Computed values

HSE06+D3 run on TeAsI (space group C2) finished: total energy with respect to the P21/m-ordered phase = 85.69 meV atom⁻¹
MACE-MPA-0 (machine-learned potential) run on orthorhombic In4AlP3Sb2 (space group Imm2) (remark: without LO-TO splitting) finished: top zone-centre optical mode = 345 cm-1
PBEsol run on hexagonal Hf6CoTe2 (space group P-62m) finished: single-crystal elastic constant C33 = 215.7 GPa, single-crystal elastic constant C44 = 86.36 GPa, VRH Poisson's ratio = 0.271, polycrystalline longitudinal sound velocity = 4.251 km/s, transverse acoustic velocity v_T in polycrystalline form = 2.384 km/s, elastic Debye temperature θ_D = 291.9 K
LDA run on trigonal La2Au6Al (space group P-3m1) finished: electronic density of states near the Fermi level (within about 0.2 eV) = 0.437 states/eV per atom
PBEsol run on tetragonal Ba4SnF10 (space group I4/m) finished: calculated direct band gap = 4.862 eV
HSE06 run on ScBi2SeS3Cl (space group Cm) finished: calculated direct band gap = 2.870 eV
PBEsol run on dhcp Al (space group P63/mmc), +1.5% biaxial strain in the (0001) plane finished: lowest zone-centre optic mode frequency (negative when imaginary) = 87.31 cm-1
AM05 run on tetragonal NbCo2Ag (space group P4/mmm), ordered, space group P4/mmm, 67% unlike pairs (remark: doubtful: it includes the strain energy of another functional's geometry) finished: total energy with respect to the Fm-3m-ordered phase = -2.695 meV atom⁻¹
HSE06 run on tetragonal Ca2Lu2O5 (space group P4/mmm) finished: calculated bandgap = 3.1 eV
PBEsol run on orthorhombic TiTaRe3 (space group Fmm2), (001) plane strained biaxially by -1.2% finished: electronic density of states near the Fermi level (within about 0.2 eV) = 0.615 states/eV per atom, energy relative to the unstrained structure = 6.736 meV atom⁻¹, direction-averaged in-plane stress σ_ip (positive for tension) = -5.955 GPa
PBEsol run on MnPd4CuGa2 (space group P4/mmm) finished: a = 4.426 Å, c-axis lattice parameter = 5.656 Å, mass density = 10.25 g cm⁻³, average nearest-neighbor distance = 2.625 Å, shortest Mn–neighbor distance in the first coordination shell = 2.627 Å, maximum distance from Mn to its first-shell neighbors = 3.130 Å
r2SCAN run on orthorhombic BaSrRhH5 (space group Imm2), -1.2% uniaxial deformation along [100] finished: electron effective mass m* = 0.66 m_0